Simulation summary

At the PBEsol on rescaled r2SCAN geometries level, a pair of boron and nitrogen interstitials in aluminum (Al) in Fm3̄m, No. 225 (supercell size: 108 sites) (remark: not checked against measurements; takes r2SCAN's k-mesh correction, which is too large for this functional) shows a binding energy (of the most stable configuration found, positive if they attract) of 0.212 eV.
According to PBEsol on rescaled r2SCAN geometries, a freestanding 3.08 nm thick membrane with (111) surface orientation, made of silver (Ag) in Fm3̄m, No. 225 (13-monolayer film, J ∥ [12̄1], 300 K) (remark: not checked against measurements) has a ballistic conductance per width (Fermi level shifted by -0.2 eV) of 32.6 G₀/nm, a ballistic conductance per width (Fermi level shifted by -0.1 eV) of 33.2 G₀/nm, a ballistic conductance per width (Fermi level shifted by +0.1 eV) of 33.8 G₀/nm and a ballistic conductance per width (Fermi level shifted by +0.2 eV) of 34.0 G₀/nm.
At the ωB97M-V//ωB97X-D3(BJ) level, gaseous CH3CCH2 (remark: not checked against measurements) shows an adiabatic electron affinity of 0.65 eV.
At the HSE06 on r2SCAN geometries level, an In atom (bonded to 6 O at 2.08 to 2.40 Å) in a-InGaZnO (In:Ga:Zn = 2:3:1) (pristine, quenched model 1) (remark: such values missed their lab check, which had only other elements; a learned potential made the glass) shows a quadrupole coupling C_Q of ¹¹⁵In of 347 MHz.
According to r2SCAN+rVV10, SiH₃(NiPr₂)/hydroxylated m-ZrO₂(1̄11), bridging OH density 4.5 nm⁻² (molecular adsorption, coverage 0.75 nm⁻²) (remark: a bond of the surface opens) has a deformation energy of the surface of 1.95 eV, a deformation energy of the adsorbate of 3.65 eV, an interaction energy of the deformed adsorbate and surface of -6.82 eV and a nonlocal dispersion term of the adsorption energy of -0.64 eV.
According to r2SCAN with HSE06 band edges, Sb_Ga in zinc blende gallium arsenide has a highest stable charge of 2 e and a lowest stable charge of 0.00 e.
At the B3LYP-D4/C-PCM level, the Ge wet-etch step modeled by Ge-Ge cleavage of the Ge(GeH₃)F₂-GeH₃ cluster with F⁻(aq) (extra explicit waters: 3, etchant: 1 M, mechanism: associative) (remark: this method missed its lab check; B3LYP-D4 and ωB97M-V disagree, so the saddle may be misplaced; ωB97M-V's barriers for Ge and SiGe are far above those from measured etch rates) shows a Gibbs energy rise at 25 °C (between the two points that set ωB97M-V's barrier) of 155.6 kJ/mol.
According to optB88-vdW//rev-vdW-DF2, the reaction Rh(CH3NC(CH3)NCH2)* → Rh* + CH3NC(CH3)NCH2* on Al/Rh-terminated RhAl(110) (remark: the same calculation in rev-vdW-DF2 missed its lab check; an earlier saddle may be higher) has an activation barrier from the adsorbed reactant of 0.33 eV.
At the r2SCAN + T-matrix and Boltzmann transport level, Si_In in zinc blende indium phosphide in F4̄3m, No. 216 (defects of charge +1, ignoring scattering from mobile carriers) (remark: this method missed its lab check on dopants that give free carriers; the defect's scattering is probably a little low) shows a threshold defect concentration (lowering the lattice thermal conductivity at 300 K by 10%) of 6e+18 cm⁻³ and a threshold defect concentration (lowering the lattice thermal conductivity at 300 K by 50%) of 8.6e+19 cm⁻³.
According to r2SCAN+rVV10, the reaction SiH2(g) + Cl* → SiH2Cl* (insertion in a surface bond) at a surface Si atom that is rebonded to a step on chlorine-terminated Si(001)-2×1 surface with SB steps in the rebonded configuration (4.73 nm² supercell) (remark: a structure isn't fully relaxed) has a zero-point correction to the transition-state energy (relative to the separated reactants) of 0.10 eV and a zero-point correction to the adsorption energy before reaction of 0.16 eV.
According to r²SCAN, an In atom (bonded to 5 O; 2.87 Å from the defect) at an O vacancy holding two H (charge 0; as two H on metals; the missing O was bonded to 1 In, 1 Ga and 1 Zn; nearest metals Zn at 1.5 Å, Ga at 2.0 Å, In at 2.2 Å, Ga at 2.8 Å and Zn at 3.7 Å) in amorphous In-Ga-Zn oxide (In:Ga:Zn = 2:1:1) (remark: such values missed their lab check, which had only other elements; a learned potential made the glass) has a quadrupole coupling C_Q of ¹¹⁵In of 314 MHz and a field-gradient asymmetry η of 0.41.
According to HSE06-D3(BJ)//r2SCAN+rVV10 with a ωB97M-V cluster correction, the etch step (*Ge)2(*GeH)GeH + HF(g) + NH3(g) → (*Ge)2(*GeH)GeF + H2(g) + NH3(g) (HF replacing H, with NH3 as the proton's relay) on (2×1)-reconstructed Ge(100) surface with each dimer atom capped by a single H (cell area 1.28 nm²) (remark: r2SCAN+rVV10 missed its lab check on barriers) has an activation barrier (from the adsorbed state) of 1.49 eV, a transition-state energy (relative to the separated reactants) of 0.60 eV and a reverse barrier (from the adsorbed products) of 1.37 eV.
According to PBE0-D3(BJ)//ωB97X-D3(BJ), gaseous HfCl(NH3)⁺ (singlet, cation of: amminechlorohafnium) has an electronic energy of the triplet relative to the singlet of 0.17 eV.
According to rev-vdW-DF2//r2SCAN+rVV10, the reaction Ru(PhEt)(Et-chd·H)* + H2 → RuH(PhEt)(Et-chd·H)* + H* (with that H on an atom that held the fragment) on methylated amorphous SiO2 (a model of SiOCH), with 2.8 Si-CH3 and 1.4 OH per nm², carrying the product of O-H* + Ru(PhEt)(Et-chd) → O-Ru(PhEt)(Et-chd·H)* (surface cell area 1.45 nm²) (remark: not checked against measurements; a lower path may exist; one patch of a glass that a learned potential made; the slab may have a lower form) has an activation barrier (from the adsorbed state) of 1.15 eV and a transition-state energy (relative to the separated reactants) of 1.08 eV.
According to ωB97M-V/C-PCM//B3LYP-D4, the aqueous Si(OH)₃-OGe(OH)₃ + H₃PO₄ reaction (Si–O cleavage, SiGe oxide cluster model) (extra explicit waters: 3, etchant: 1 M, mechanism: associative) (remark: this method missed its lab check; the change with temperature is unreliable) has a log10 of the Eyring rate per bond in s⁻¹ (80 °C, 1 mol/L of etchant) of 0.8 and a log10 of the Eyring rate per bond in s⁻¹ (160 °C, 1 mol/L of etchant) of 0.7.
According to optB88-vdW//rev-vdW-DF2, N2 adsorbed on Rh(111) precovered with 7.0 Cl per nm² (1.01 nm² cell) (remark: the same calculation in rev-vdW-DF2 missed its lab check on clean surfaces) has an adsorption energy (negative if bound) of -0.15 eV.